r2SCAN gives an O atom (neighbours Ga at 1.82 Å (which has 3 O), In at 2.12 Å (5 O), In at 2.43 Å (6 O); 3.49 Å from the defect) at an O vacancy holding one H (charge 0; as H on metal; the missing O was bonded to 2 In, 1 Ga and 1 Zn; nearest metals Zn at 1.9 Å, Ga at 1.9 Å, In at 2.0 Å, In at 2.4 Å and Zn at 3.2 Å) in amorphous InGaZnO₄ cooled from the melt at 3 K/ps (remark: a learned potential made the glass; it may ionize in a larger cell; this form is never the stable one in HSE06) a N_s↑ − N_s↓ in the atom's PAW sphere of 0.005 electrons and a p contribution to the atom's net spin in its projector augmented-wave (PAW) sphere of 0.079 electrons.